First-principles data

* TiMoN2 in P63/mmc, hexagonal: PET-OMAD-S (machine-learned potential) mean atomic volume 9.6 Å³/atom
* GeSiO4 in Cc, monoclinic: DFT-r2SCAN mean atomic volume 14.7 Å³/atom
* SnGeS2 in Cm, monoclinic, (001) plane strained biaxially by +1.5%: DFT (LDA) mean atomic volume 21.2 Å³/atom
* TlGaBiI in P63mc, hexagonal: DFT-PBEsol mean atomic volume 36.6 Å³/atom
* SnSSe in P2/m, monoclinic, +1% axial strain in the [001] direction: MACE-MPA-0+D3(BJ) (machine-learned potential) mean atomic volume 23.9 Å³/atom
* Nb2Mo2SSe7 in P3m1, trigonal, (0001) plane strained biaxially by -0.5%: GFN1-xTB (tight binding) mean atomic volume 18.3 Å³/atom
* Pb2CdTe3 in P-3m1: DFT-PBEsol mean atomic volume 31.0 Å³/atom
* Cu3Au-type PtNi3: r²SCAN+rVV10 mean atomic volume 11.8 Å³/atom
* Mn2Pd3Sn in P-3m1, trigonal: DFT-PBE mean atomic volume 16.1 Å³/atom
* Mg3CO in Cmme, orthorhombic, pressurized to 8 GPa: DFT (LDA) mean atomic volume 12.5 Å³/atom
* HfC in R3m, rhombohedral, (11-20) plane strained biaxially by -1.2%: DFT-PBEsol mean atomic volume 15.3 Å³/atom
* SnSiO4 in Pmn21, orthorhombic: DFT (LDA) mean atomic volume 9.8 Å³/atom